cubic TiSe<sub>2</sub> (titanium diselenide) in Fd-3m, No. 227
functional: r2SCAN+rVV10
net magnetic moment: 0.00 μB per atom